indium monophosphide (InP) (F4̄3m, No. 216), Mn substituting for In at the P core of a 90° Shockley partial, Burgers vector 1/6⟨112⟩, line along ⟨110⟩, glide plane (111), core structure: glide set, with the double-period reconstruction, one defect per 16.7 Å of line by DFT (r2SCAN) (remark: this method missed its lab check in Si; includes the potential of a charged line, which depends on the cell) => defect–dislocation binding energy at EF = EV + 0.49 eV, positive for attraction 0.52 eV, defect–dislocation binding energy at EF = EV + 1.03 eV, positive for attraction 0.52 eV
hydroxylated α-Al2O3(0001), with 15.3 bridging OH per nm², one impact of a neutral 25 eV Ar atom, incident along the normal, on a line that passes 1.44 Å from H 0.8 Å above the top and 0.95 Å from O at the top, slab at 0 K, depths below the host's highest atom, negative above it by r2SCAN molecular dynamics (remark: the total energy wasn't well conserved; one trajectory, not a mean) => Ek(slab) after 1.2 fs 0.00 eV, Ek(slab) after 7.1 fs 0.00 eV, Ek(slab) after 13 fs 0.03 eV, Ek(slab) after 19 fs 0.72 eV, Ek(slab) after 22.8 fs 2.58 eV, Ek(slab) after 26.9 fs 5.29 eV
amorphous In-Ga-Zn oxide (In:Ga:Zn = 1:3:6), O atom (bonded to 1 In, 1 Ga and 1 Zn at 1.89 to 2.07 Å), defect-free, quenched sample 5 by DFT (r2SCAN) (remark: such values missed their lab check; a learned potential made the glass) => ¹⁷O quadrupolar coupling constant C_Q 3.90 MHz, quadrupolar asymmetry parameter ηQ 0.56
SiO2 on the polar faces of 4H-SiC, Si atom (bonded to 3 C at 1.90 to 1.91 Å and 1 Si at 2.59 Å; 2.8 Å from the defect's centre; 0.5 Å into the 4H-SiC from the interface at the Si face (0001) of 4H-SiC) at an O vacancy with added 2 H (charge +2; 1.2 Å into the amorphous SiO2 from the interface at the Si face (0001) of 4H-SiC) in a stack by r2SCAN ΔSCF on HSE06 geometries (remark: atoms' shifts narrowly missed their lab check; one small model of the interface; the passivant doesn't stay bonded at the defect; the frozen core made Si's shifts 12% too large in test molecules) => Si 2p core-level shift (CLS) referenced to the average binding energy inside the 4H-SiC with the defect absent 1.20 eV
RuSi (Pm-3m), Cr on Ru's site by DFT (r2SCAN) (remark: not checked against measurements; may not be converged with the cell's size) => defect formation energy of dissolved Cr, chemical potentials fixed by bulk Cr and bulk Ru 1.02 eV
GeS₂ glass, one triplet O2 molecule by r2SCAN on r2SCAN+rVV10 geometries (remark: not checked against measurements; a learned potential made the glass; the search can miss sites where the gas takes an electron or reacts; in some cells one of the path's saddles is unconfirmed, so the barrier may be too low, or the top is approximate, as no saddle converged) => median permeation barrier over 5 cells (highest point on the lowest-barrier path through the glass, relative to the free gas) 0.51 eV, median diffusion barrier over 5 cells (highest point on the lowest-barrier path through the glass, relative to the lowest-energy site) 0.51 eV
amorphous In2O3, reaction In-O + CH3OH → In-OCH3 + H-O of one molecule with one In-O bond, mean over 3 typical bonds by PBE0-D3(BJ) on r2SCAN+rVV10 geometries (remark: the same calculation in r2SCAN+rVV10 missed its lab check on reaction energies; a learned potential made the glass; the search is unsure in glasses with a metal; many such bonds gave no path; at some sites the attacked bond doesn't fully break; at some sites it includes a lasting rearrangement of the glass) => reaction energy ΔE referenced to the isolated molecule and the bare glass, negative if favorable 2.89 eV
rhombohedral LaAlO3 (R-3c), interstitial As by r2SCAN with HSE06 band edges (remark: a lower state may be missing; the guest may have taken a host atom's site) => most positive stable charge state 5 e, lowest stable charge state -3 e
magnesium monoxide (MgO) (Fm3̄m, No. 225), Ni(Mg), charge -1, spin 1/2, about D2h symmetry, nucleus: Mg with 6 O at 2.05 to 2.11 Å, 4.2 Å from the atom with the most spin, mean of 2 alike by r2SCAN on HSE06 geometries (remark: the isotropic part lacks core polarization) => isotropic HFCC of magnesium-25 -1.90 MHz, anisotropic ²⁵Mg hyperfine coupling constant b (A∥ = a + 2b) -0.19 MHz
bare In0.5Ga0.5As(110), Cl atom (bonded to Ga of the surface) of reacted SiH2Cl2 (split into ClH2Si (on As) and Cl (on Ga)), coverage 0.69 per nm² by r2SCAN ΔSCF on r2SCAN+rVV10 geometries (remark: its lab check passed, but had no case like this; the alloy is an ordered stand-in; other products may be lower) => Cl 2p3/2 BE (vs. E_vac of the adsorbate-free surface, one-point calibration to experiment) 202.78 eV
wurtzite AlN (P63mc), Li on Al's site next to S on N's site, charge -1, atom: S with 1 Li at 2.18 Å and 3 Al at 2.18 to 2.21 Å, part of the defect by DFT (r2SCAN) => ground-state q_Bader(S) -1.63 e
ruthenia (RuO₂) (P4₂/mnm, No. 136), bound He–vacancy pair, with the vacancy on the Ru site,, He adjacent to 6 O by DFT (r2SCAN) (remark: run without spin, though r2SCAN would give the crystal moments) => QTAIM atomic charge q(He) -0.02 e, Bader atomic volume of helium 6.1 Å³
H-covered Si₀.₅Ge₀.₅(100) surface (2×1, 1 H on each dimer atom), etch step (*GeH)(*Si)2SiH + Cl2(g) → (*Si)2SiHCl + *GeHCl (Cl2 breaking the Si-Ge dimer bond), central Si, starting bonds to H/Si/Si/Ge = 1.49/2.35/2.36/2.46 Å, dissociation of the 2.46 Å bond, 1.22 nm² per cell by r2SCAN+rVV10 (remark: one random arrangement of the alloy) => ZPE correction to Ea (adsorbed state → TS) 0.00 eV, ZPE(TS) − ZPE(separated reactants) 0.00 eV, ΔZPE_ads (before reaction) 0 eV
Al₀.₅Ga₀.₅N(0001) otherwise covered with H, reaction CH3* + H* → CH4(g) (recombinative desorption) at two neighbouring top atoms (Ga-CH3 and Ga-H), 3/4 of top-layer atoms capped by H, 1.02 nm² supercell by RPBE//r2SCAN+rVV10 (remark: r2SCAN+rVV10 missed its lab check on barriers; one random arrangement of the alloy) => activation energy Ea 2.23 eV, E(TS) − E(adsorbed products) 0.57 eV
Ge4Se3S (P-1), Er on Ge's site, an ordered alloy, on the 2i site with 1 S + 2 Se neighbours at a mean 2.53 Å by DD-RSH-CAM + a hydrogenic model with r2SCAN's band mass (remark: this method missed its lab check; 4f levels left out) => trap level Et − Ev (0/+) 1.40 eV, trap depth Ec − Et (0/+) 0.01 eV
Zn at the coincidence interface of Mo(110) with N-terminated TiN(111), one solute atom per 0.98 nm², matched at 14:13 surface cells, rotated by 0.8°, TiN strained by 0.2% and -2.7% by DFT (r2SCAN) (remark: not checked against measurements; an idealized interface, with no sites tried inside the TiN; the fracture surfaces are metastable) => ΔE_seg^s, bulk Mo substitutional site → TiN fracture surface (negative if segregation is favored) -1.39 eV
zinc blende carborundum, Cu(Si), 3C polytype, charge 0, spin 3/2, about Td symmetry, nucleus: Si with 4 C at 1.89 Å, 5.34 Å from the atom with the most spin, mean of 12 alike by PBEsol on HSE06 geometries => spin density integrated over the atom's Voronoi cell 0.000 electrons
HfZrO4 (Pc), interstitial N, net spin 0 μB at charge +5 and 1 μB at charge +4, in a metastable form at charge +5 by HISS (remark: a lower electronic state was found; one charge is never the lowest (negative U); an unsure charge correction; a lower structure may be missing; such values missed their lab check) => vertical emission energy for radiative capture of an electron by the defect in charge state +5 4.22 eV
interstitial Ga near the interface in model 2 of a-SiO₂ on a-InGaZnO₄, 7.0 Å into the amorphous InGaZnO4 from interface 2, bonded to 4 O at charge +3 by DFT (r2SCAN) (remark: one site in one model; shallow levels aren't counted; includes a wider rearrangement of the stack; the defect moves or rebonds away from this site) => most stable charge state over the full EF range of the a-InGaZnO₄ bandgap 3 e
polar orthorhombic (Pca21) HfO2 with Y on 6.25% of the cation sites and H on 3.12% of the anion sites, stress-free, one quasi-random Hf30Y2O62H2 cell, uniform polarization reversal with the polar and spacer layers swapping roles by r2SCAN+rVV10 (remark: this method missed its lab check; another path to the same state is lower; real films switch at far lower fields) => Ec (intrinsic, max. path slope, forward) 17.9 MV/cm, intrinsic Ec from the steepest slope of the path (backward) 14.3 MV/cm
amorphous InGaZnO₄ slab bearing 6.9 OH per square nanometer of surface, band of the Al-O stretch of OH bonded to Al and In (2 modes per cell) at the reacting site before the step O-H* + O-AlMe2* → (O)2AlMe* + CH4 (earlier: AlMe3 monomer binds at O-H and loses Me as CH4), 1.2 nm² supercell by rev-vdW-DF2 (remark: one small patch, and a learned potential made the glass) => average length of the stretching bonds 1.878 Å
the reactant complex of the gas-phase abstraction Ni(Me-amd)2 + CH3 → Ni(CH3NC(CH3)NCH2)(Me-amd) + CH4, doublet; Me-amd: N,N'-dimethylacetamidinate by PBE0-D3(BJ)//ωB97X-D3(BJ) (remark: not checked against measurements) => H_rel (298 K, separated reactants as zero) -37.3 kJ mol⁻¹
2H-MoTe₂ (space group P63/mmc) with Ti replacing 4.17% of the Mo atoms (5.4×10²⁰ cm⁻³), 3D bulk layered phase, charge-neutral ordered dopants, undoped r2SCAN+rVV10 cell, mm2 dopant site, no spin-orbit by TASK on r2SCAN+rVV10 geometries (remark: not checked against measurements; another form is close in energy, and other methods may prefer it) => EV(doped) − EV(undoped) with the host cores aligned 0.111 eV, unfolded weight at the valence band edge Ev 67 %, projection of the VBM state onto Ti 4.8 %, valence-band-edge spin splitting ΔEv (minority − majority) 0.224 eV, CBM shift upon doping, with host-core alignment 0.029 eV, CBM spectral weight 93 %
AlH₃F + RuF₄ → RuHF₄ + AlH₂F reaction with all species adsorbed on Al/Ru-terminated RuAl(110) by harmonic transition-state theory on rev-vdW-DF2 (remark: this method missed its lab check on barriers; the path may rise further; only an estimate, as no saddle converged; further bonds break past the saddle) => log10 k_fwd (s⁻¹ per site, unit coverages) at 200 °C 9.8, log10 k_fwd (s⁻¹ per site, unit coverages) at 300 °C 10.4, log10 k_fwd (s⁻¹ per site, unit coverages) at 400 °C 10.8, log10 of the site-normalized backward rate constant in s⁻¹ at unit coverages, 300 °C 7.7
Ga₂O₃ in the amorphous phase, O atom (bonded to 3 Ga; 3.26 Å from the defect) at interstitial H (charge -1; as H on metal; nearest metals Ga at 1.5 Å, Ga at 2.6 Å, Ga at 2.6 Å, Ga at 2.7 Å and Ga at 3.4 Å) by LAK on r2SCAN geometries (remark: such values missed their lab check; a learned potential made the glass; usually not the lowest form at this charge) => ¹⁷O quadrupolar coupling constant C_Q 4.80 MHz
the gas-phase oxidative addition Rh(MeCp) + GeH4 → RhH(GeH3)(MeCp) by ωB97M-V on a saddle from the learned potential OrbMol-v2 (remark: not checked against measurements; DFT didn't confirm this saddle) => relative electronic energy of the TS of elementary step 2 of 2, triplet path, referenced to infinitely separated reactants -95.8 kJ mol⁻¹
OC(O)CHCO adsorbed on Rh(100) by rev-vdW-DF2 => net Bader charge of the adsorbate -1.20 e, ΔΦ (after minus before adsorption) at one adsorbate per 1.16 nm² -0.03 eV, wavenumber of the stiffest harmonic adsorbate mode 3081 1/cm
fourth intermediate in the aqueous cleavage of the Si-Si bond of SiF2-Si on an edge of a ten-atom cage cut from silicon and capped with H, as on a (100) face (a cluster model of silicon) by NH2O⁻, 3 further explicit waters, etchant at 1 mol/L, associative path; at this point: with the bond broken and a new group on the center by B3LYP-D4/C-PCM => distance between the central Si and the leaving Si 4.280 Å
titanium monosilicide (TiSi) (Pnma, No. 62), Mn(Si), rich limits from the elemental reference phases or the onset of spontaneous vacancy formation, neglecting secondary compound phases by RPBE on r2SCAN geometries (remark: not checked against measurements) => dissolution energy of Mn from bulk Mn (Ti-rich) 0.32 eV, dissolution energy of Mn from bulk Mn (Si-rich) 1.80 eV
H–Si(100)(2×1) with one Si–H bond per dimer atom, band of the antisymmetric C-H stretch of CH3 bonded to N (mixed with the antisymmetric C-H stretch of CH3 bonded to C; the higher in wavenumber of 2 such; 2 modes per cell) at the reacting site after the step Si-H* + Mo(NtBu)2(NMe2)2 → Si-Mo(NtBu)2(NMe2)* + HNMe2, 1.2 nm² supercell by DFT (PBEsol) (remark: the product may have lower forms) => average length of the stretching bonds 1.101 Å
bare Ta(110), reaction OMe* → H2C=O* + H* (ligand's decomposition on a metal; following MeOH → OMe* + H), 1.23 nm² cell by transition-state theory on r2SCAN+rVV10 => log10[k(100 °C)/s⁻¹] 3.8, log10[k(200 °C)/s⁻¹] 5.6, log10[k(300 °C)/s⁻¹] 6.8, log10[k(400 °C)/s⁻¹] 7.6
outward diffusion of Cl at the Al-terminated γ-TiAl(110) surface, indices of the four-atom cell, 1.5 Cl atoms/nm², from its most stable site 2.15 to 5 Å deep to that up to 2.15 Å deep by r2SCAN+rVV10 + harmonic transition-state theory on rescaled rev-vdW-DF2 geometries and vibrations (remark: not checked against measurements; the slab may have a lower magnetic state; metastable, as a structure with a displaced host atom lies lower; the saddle leads to a state with a displaced host atom) => log₁₀[k(200 °C)/s⁻¹] -3.4, log₁₀[k(300 °C)/s⁻¹] -0.5, log₁₀[k(400 °C)/s⁻¹] 1.5